Calculated properties

ThPtAl in P31m, neutral Pt vacancy (6-fold site), 54-atom cell, from the pure elements; r2SCAN+SOC (remark: doubtful: it includes the strain energy of another functional's geometry); formation energy 4.5 eV